Computed values

Hf<sub>5</sub>PdZn<sub>4</sub> in P4/mmm was studied in r²SCAN, where its main component V<sub>zz</sub> of the EFG tensor at Pd equals -6.19 ×10²¹ V/m², its quadrupole asymmetry parameter for palladium equals 0.00, its size of the Pd NMR quadrupolar coupling C<sub>Q</sub> equals 98.7 MHz and its highest ν<sub>NQR</sub>(Pd) equals 29.6 MHz.
ordered Sn<sub>0.5</sub>Ge<sub>0.5</sub>F<sub>3</sub> in Fm-3m was studied in r²SCAN, where its main component V<sub>zz</sub> of the EFG tensor at Sn equals 0.00 ×10²¹ V/m², its main component V<sub>zz</sub> of the EFG tensor at Ge equals 0.00 ×10²¹ V/m², its main component V<sub>zz</sub> of the EFG tensor at F equals 16.1 ×10²¹ V/m² and its quadrupole asymmetry parameter for fluorine equals 0.00.
Within r²SCAN, LaSnOS2 in P4/nmm is found to have a main component V<sub>zz</sub> of the EFG tensor at O of 1.36 ×10²¹ V/m², a quadrupole asymmetry parameter for oxygen of 0.00, a size of the O NMR quadrupolar coupling C<sub>Q</sub> of 0.841 MHz and a highest ν<sub>NQR</sub>(O) of 0.252 MHz.
Within r²SCAN+U, MgFeSi4O10 in P4/ncc is found to have a main component V<sub>zz</sub> of the EFG tensor at Mg of 0.64 ×10²¹ V/m², a quadrupole asymmetry parameter for magnesium of 0.00, a size of the Mg NMR quadrupolar coupling C<sub>Q</sub> of 3.06 MHz, a highest ν<sub>NQR</sub>(Mg) of 0.918 MHz, a main component V<sub>zz</sub> of the EFG tensor at Fe of -1.82 ×10²¹ V/m² and a quadrupole asymmetry parameter for iron of 0.00.
Th(TeO<sub>3</sub>)<sub>2</sub> in P2<sub>1</sub>/c was studied in r²SCAN, where its main component V<sub>zz</sub> of the EFG tensor at Th equals 27.3 ×10²¹ V/m², its quadrupole asymmetry parameter for thorium equals 0.28, its size of the Th NMR quadrupolar coupling C<sub>Q</sub> equals 2052 MHz and its highest ν<sub>NQR</sub>(Th) equals 606 MHz.
Within r²SCAN, Cu<sub>3</sub>(PO<sub>4</sub>)<sub>2</sub> in P-1 is found to have a main component V<sub>zz</sub> of the EFG tensor at P of -2.88 ×10²¹ V/m² and a quadrupole asymmetry parameter for phosphorus of 0.55.
Within r²SCAN, Hf<sub>6</sub>CoP<sub>2</sub> in P-62m is found to have a main component V<sub>zz</sub> of the EFG tensor at Co of 9.25 ×10²¹ V/m², a quadrupole asymmetry parameter for cobalt of 0.00, a size of the Co NMR quadrupolar coupling C<sub>Q</sub> of 93.9 MHz, a highest ν<sub>NQR</sub>(Co) of 20.1 MHz, a main component V<sub>zz</sub> of the EFG tensor at P of -1.20 ×10²¹ V/m² and a quadrupole asymmetry parameter for phosphorus of 0.00.
Y<sub>8</sub>GaGe<sub>5</sub> in I-4 was studied in r²SCAN, where its main component V<sub>zz</sub> of the EFG tensor at Ga equals 2.31 ×10²¹ V/m², its quadrupole asymmetry parameter for gallium equals 0.00, its size of the Ga NMR quadrupolar coupling C<sub>Q</sub> equals 9.55 MHz and its highest ν<sub>NQR</sub>(Ga) equals 4.77 MHz.
Within r²SCAN, LaCo<sub>2</sub>Al in P6<sub>3</sub>/mmc is found to have a main component V<sub>zz</sub> of the EFG tensor at La of -12.3 ×10²¹ V/m², a quadrupole asymmetry parameter for lanthanum of 0.00, a size of the La NMR quadrupolar coupling C<sub>Q</sub> of 61.1 MHz, a highest ν<sub>NQR</sub>(La) of 13.1 MHz, a main component V<sub>zz</sub> of the EFG tensor at Co of 6.48 ×10²¹ V/m² and a quadrupole asymmetry parameter for cobalt of 0.00.
ordered SnTe<sub>0.75</sub>S<sub>0.25</sub> in Pmn2<sub>1</sub> was studied in r²SCAN+rVV10, where its main component V<sub>zz</sub> of the EFG tensor at S equals 1.77 ×10²¹ V/m², its quadrupole asymmetry parameter for sulfur equals 0.37, its size of the S NMR quadrupolar coupling C<sub>Q</sub> equals 2.98 MHz and its highest ν<sub>NQR</sub>(S) equals 1.52 MHz.
Within r²SCAN, CaSc<sub>2</sub>MgAu<sub>4</sub> in R-3m is found to have a main component V<sub>zz</sub> of the EFG tensor at Ca of -1.25 ×10²¹ V/m², a quadrupole asymmetry parameter for calcium of 0.00, a size of the Ca NMR quadrupolar coupling C<sub>Q</sub> of 1.23 MHz, a highest ν<sub>NQR</sub>(Ca) of 0.264 MHz, a main component V<sub>zz</sub> of the EFG tensor at Sc of 2.24 ×10²¹ V/m² and a quadrupole asymmetry parameter for scandium of 0.00.
NbNiPt<sub>2</sub> in Pmmn was studied in r²SCAN, where its main component V<sub>zz</sub> of the EFG tensor at Nb equals 4.22 ×10²¹ V/m², its quadrupole asymmetry parameter for niobium equals 0.11, its size of the Nb NMR quadrupolar coupling C<sub>Q</sub> equals 32.6 MHz, its highest ν<sub>NQR</sub>(Nb) equals 5.43 MHz, its main component V<sub>zz</sub> of the EFG tensor at Ni equals 3.94 ×10²¹ V/m² and its quadrupole asymmetry parameter for nickel equals 0.43.